Calculated properties

We ran DFT-HSE06 on monoclinic Pt2TaS4Te2 [C2/m, no. 12] (+4.5% biaxial strain in the (001) plane) (remark: doubtful: the run may have ended in a false, metastable or unconverged electronic or spin state) and found that its electronic DOS in a window of about ±0.2 eV centered on the Fermi energy is 0.282 states/eV per atom.
When VTiTaB3 [Imm2] is calculated with MS2, the electronic DOS in a window of about ±0.2 eV centered on the Fermi energy is 0.267 states/eV per atom.
When LiYbSn [P-6m2] is calculated with SCAN, the electronic DOS in a window of about ±0.2 eV centered on the Fermi energy is 0.393 states/eV per atom.
When trigonal lead iridium sulfide PbIr2S6 [P-31m, no. 162] is calculated with r2SCAN-L, the electronic DOS in a window of about ±0.2 eV centered on the Fermi energy is 1.047 states/eV per atom.
We ran DFT (LDA) on tetragonal intermetallic Hf4PtPd [P4/mmm, no. 123] (+1.5% biaxial strain in the (001) plane) and found that its electronic DOS in a window of about ±0.2 eV centered on the Fermi energy is 0.540 states/eV per atom.
We ran DFT-r2SCAN on Ti2Sn [P63/mmc] and found that its electronic DOS in a window of about ±0.2 eV centered on the Fermi energy is 0.446 states/eV per atom.
We ran DFT-PBEsol on orthorhombic intermetallic VFe [Imma, no. 74] and found that its electronic DOS in a window of about ±0.2 eV centered on the Fermi energy is 1.168 states/eV per atom, its average band velocity magnitude at E_F is 2.524 10⁵ m/s, its DOS spin polarization near E_F is 27.95 % and its largest single-site spin moment (m_max) is 1.048 μB. In experiments on VFe (Pm-3m), the ordered moment is 0.91 μB (for Fe, ordered alloy, average Fe moment).
When cubic intermetallic MnCo2Al [Fm-3m, no. 225] (-0.8% biaxial strain in the (110) plane) is calculated with DFT-PBEsol, the electronic DOS in a window of about ±0.2 eV centered on the Fermi energy is 0.507 states/eV per atom, the average band velocity magnitude at E_F is 1.529 10⁵ m/s, the DOS spin polarization near E_F is 86.66 %, the largest single-site spin moment (m_max) is 2.586 μB, the elastic strain energy is 2.068 meV atom⁻¹ and the ⟨σ_∥⟩ (tension positive) is -3.757 GPa.